Computed values

At the transition-state theory on RPBE//r2SCAN+rVV10 level, the reaction SiH4(g) + Cl* → H* + SiH3Cl(g) (exchange with a surface group; the two bonds swap partners) at a surface Si atom on chlorine-passivated silicon (111) surface (cell cross-section 1.15 nm² parallel to the surface) (remark: not checked against measurements) shows a log10 of the rate in s⁻¹ per unoccupied site for gas-phase reactant at 1 Torr crossing the barrier at 400 °C of -17.9, a log10 of the rate in s⁻¹ per unoccupied site for gas-phase reactant at 1 Torr crossing the barrier at 600 °C of -13.2, a log10 of the rate in s⁻¹ per unoccupied site for gas-phase reactant at 1 Torr crossing the barrier at 800 °C of -10.2 and a log10 of the rate in s⁻¹ per unoccupied site for gas-phase reactant at 1 Torr crossing the barrier at 1000 °C of -8.2.